Computed values

| Formula | Space group | Case | lab value | Functional | Result |
|---|---|---|---|---|---|
| CaMgCd | P4/nmm | wavelength: 800, thickness: 10 | - | PBEsol, for the best-conducting or the mean polarisation | lowest plasmon energy (best-conducting or mean polarization) 8.47 eV |
| monoclinic Ag2Te | - | - | - | r2SCAN+rVV10 | Q_LSP (−ε′/ε″) at 633 nm 0.00; power reflection coefficient at 633 nm 43 %; luminous transmittance in daylight (10 nm film) 28 %; polarization-dependent reflectance difference (633 nm) 4 points; average interband ε2 from 800 to 2500 nm 4.7; mean absorption cross section per unit volume of a small sphere in water at wavelengths from 700 to 1350 nm 1.8 μm² per μm³ |
| Sc2S3 | Fddd | - | band gap = 2.8 eV | HSE06 hybrid DFT | computed band-gap energy 2.00 eV |
| Zr2Al3 | Fdd2 | - | - | r2SCAN meta-GGA | net spin moment 0.00 μB/atom |
| α-CuAlCl4 | - | - | - | r2SCAN+rVV10 | formation energy -1.44 eV/atom |
| Ba2PbZrO6 | R32 | - | - | r2SCAN, of the electrons alone, at long wavelengths | optical refractive index 2.234; optical anisotropy Δn 0.030 |
| rock-salt MnN | - | - | - | r2SCAN meta-GGA | average volume per atom 9.2 A^3/atom |
| AgMgF5 | C2/c | gap: G0W0, wavelength: 589, thickness: 500 | - | r2SCAN with independent particles and G0W0's gap, at 589 nm | n at 589 nm (for ħω < direct Eg) 1.66; optical birefringence at λ = 589 nm (provided ħω is below the direct bandgap) 0.354 |
| rock-salt SrTe | Fm-3m | - | - | r2SCAN+rVV10 | average volume per atom 37.0 A^3/atom |
| Hg3SO4 | P2_1/m | - | - | r2SCAN+rVV10 | formation energy -0.90 eV/atom |
| LaYBr2 | P-3m1 | - | - | DFT (PBEsol) | square-wire resistivity ρ (w = 8 nm, T = 300 K) 38.8 uOhm cm |
| NaLi2Bi | Fm-3m | - | - | r2SCAN+rVV10 | average volume per atom 20.8 A^3/atom |